First-principles data

## CH4 + bare rutile SnO2(110) system, adsorbed as the whole molecule, 0.78 per square nanometre
r2SCAN+rVV10 results
minimum non-bonding separation of adsorbate C from surface Sn: 2.92 angstrom
largest Δr(C–H) upon adsorption: 0.010 angstrom